{"compound": "Pca2_1 Hf0.5Zr0.5O2 (010) slab in vacuum (2 cation layers)", "system": "c as the polar axis, Hf and Zr alternating plane by plane, 2 O removed from each face of the 27 Å² slab cell with 2 F added for each one", "method": "r2SCAN+rVV10", "remark": "not checked against measurements; it may have no barrier to the lower form; only metastable", "avg. bond length of surface F (bound to 1 cation) [Å]": 1.88, "⟨q_Bader⟩ for surface F coordinated by 1 cation [e]": -0.64, "mean bond distance from surface F to its 2 nearest-neighbor cations [Å]": 2.13, "mean QTAIM charge of surface F with 2 nearest-neighbour cations [e]": -0.75, "mean bond distance from surface O to its 4 nearest-neighbor cations [Å]": 2.18, "mean QTAIM charge of surface O with 4 nearest-neighbour cations [e]": -1.34}
{"compound": "unsupported 8-cation-layer ZrO2 (112) slab cleaved from the tetragonal P42/nmc phase", "system": "1 O removed from each face of the 37 Å² slab cell with 2 F added for each one, indexed using cell edges of 3.6, 3.6 and 5.2 Å", "method": "r2SCAN+rVV10", "remark": "not checked against measurements; it may have no barrier to the lower form; only metastable", "avg. bond length of surface F (bound to 1 cation) [Å]": 1.94, "⟨q_Bader⟩ for surface F coordinated by 1 cation [e]": -0.72, "mean bond distance from surface O to its 3 nearest-neighbor cations [Å]": 2.11, "mean QTAIM charge of surface O with 3 nearest-neighbour cations [e]": -1.30}
{"compound": "Pca2_1 HfO2 (111) slab in vacuum (8 cation layers)", "system": "polar along c, each face carrying 4 × 2 F in place of 4 O per 45 Å²", "method": "r2SCAN+rVV10", "remark": "not checked against measurements", "mean bond length of F bound to 1 cation (at the polarization's positive face) [Å]": 1.88, "mean Bader charge of F bound to 1 cation (at the polarization's positive face) [e]": -0.65, "mean M–(μ_2-F) bond distance on the face with positive bound charge [Å]": 2.13, "mean Bader charge of 2-coordinate fluorine at the positively polarised face [e]": -0.74, "mean M–(μ_3-F) bond distance on the face with positive bound charge [Å]": 2.25, "mean Bader charge of 3-coordinate fluorine at the positively polarised face [e]": -0.79}